{"formula": "MgTiZn2", "sg": "Fm-3m", "xc": "HSE06 hybrid DFT", "calculated bandgap energy [eV]": 0.00}
{"formula": "ZrMo3C4", "sg": "I4/mmm", "xc": "SevenNet-l3i5 (machine-learned potential)", "frequency of the lowest Γ-point optical mode (negative values denote imaginary frequencies) [cm^-1]": -103.6}
{"formula": "PdCu4Sb", "sg": "F-43m", "case": "at 12 GPa", "xc": "OFR2", "N(E) within ~0.2 eV of E_F [states/eV per atom]": 0.373}
{"formula": "MgPb3Se3Te", "sg": "R3m", "xc": "mBEEF", "average electron effective mass [m0]": 1.71}
{"formula": "Mg2SiO4 (magnesium orthosilicate)", "sg": "Imma", "xc": "GGA-PBEsol", "frequency of the lowest Γ-point optical mode (negative values denote imaginary frequencies) [cm^-1]": 231.1, "average electronic part of the relative permittivity": 3.142, "directionally averaged long-wavelength refractive index": 1.773, "expt.": "Mg2SiO4 (forsterite): refractive index 1.67 (at 589 nm, single value for birefringent crystal)"}
{"formula": "ZrPd2P2", "sg": "P-3m1", "xc": "GGA-PBEsol", "frequency of the lowest Γ-point optical mode (negative values denote imaginary frequencies) [cm^-1]": 127.5, "phonon-induced electrical resistivity parallel to the basal plane at room temperature [μΩ·cm]": 22.75, "300 K lattice-scattering resistivity along c [μΩ·cm]": 18.50, "λ_ep": 0.568, "electronic MFP λ_e (T = 300 K) [nm]": 4.493}
{"formula": "CaPdSn", "sg": "P4/nmm", "case": "on the lattice of CaNiSn", "xc": "GGA-PBEsol", "remark": "without LO-TO splitting", "highest optical phonon frequency at Γ [cm^-1]": 217}
{"formula": "NbRuCu4", "sg": "F-43m", "xc": "GGA-PBEsol", "volume [Å³/atom]": 12.4}
{"formula": "BeCd3Te4", "sg": "Cm", "xc": "r2SCAN meta-GGA", "volume [Å³/atom]": 31.8}
{"formula": "Pd4Te", "sg": "P-42_1c", "xc": "PET-MAD-S 1.6 (machine-learned potential)", "elastic stiffness coefficient c44 [GPa]": 30.94, "maximum phonon frequency at Γ (simulation cell) [cm^-1]": 217.9, "ν (Hill average)": 0.402, "isotropic aggregate V_P [km/s]": 4.042, "S-wave velocity of the polycrystalline material [km/s]": 1.637, "elastic-constant Debye temperature T_D [K]": 214.1}
{"formula": "Be2Zn4S2TeSe3", "sg": "C2", "xc": "r2SCAN meta-GGA", "mean Se–neighbor distance (4 nearest neighbors) [angstrom]": 2.385, "mean Te–neighbor distance (4 nearest neighbors) [angstrom]": 2.563}
{"formula": "SnGe7Si4", "sg": "P3m1", "xc": "PET-MAD-S 1.6 (machine-learned potential)", "elastic stiffness coefficient c44 [GPa]": 34.71, "ν (Hill average)": 0.248, "empirical Vickers hardness estimate [GPa]": 6.252, "isotropic aggregate V_P [km/s]": 5.256, "S-wave velocity of the polycrystalline material [km/s]": 3.042, "elastic-constant Debye temperature T_D [K]": 354.1}
{"formula": "B2NSb", "sg": "R3m", "xc": "r2SCAN meta-GGA", "density ρ [g/cm^3]": 5.363, "⟨d_NN⟩ [angstrom]": 1.788, "unit cell dimension a [angstrom]": 3.282, "lattice constant c [angstrom]": 31.35, "mean bond length between the N site and its 4 nearest neighbours [angstrom]": 1.844}
{"formula": "KNa2P", "sg": "Pmmn", "xc": "GGA-PBEsol", "volume [Å³/atom]": 27.5}
{"formula": "In4N2PAs", "sg": "Cm", "xc": "GGA-PBEsol", "N(E) within ~0.4 eV of E_F [states/eV per atom]": 0.156}
{"formula": "LuCoIrGe2", "sg": "I-4m2", "case": "+1.5% biaxial strain in the (001) plane", "xc": "PET-OMat-S (machine-learned potential)", "remark": "without LO-TO splitting", "highest optical phonon frequency at Γ [cm^-1]": 290}